First-principles data

r²SCAN on HSE06 geometries run on c-indium(III) oxide, Rh dopant on an In site, charge +2, spin 1, on the In site with 6 O at a mean 2.18 Å, about Ci symmetry, nucleus: In with 6 O at 2.10 to 2.39 Å, 3.37 Å from the atom with the most spin, mean of 2 alike finished: C_Q(¹¹⁵In) = -155 MHz, atomic spin population (Voronoi partitioning) = 0.007 electrons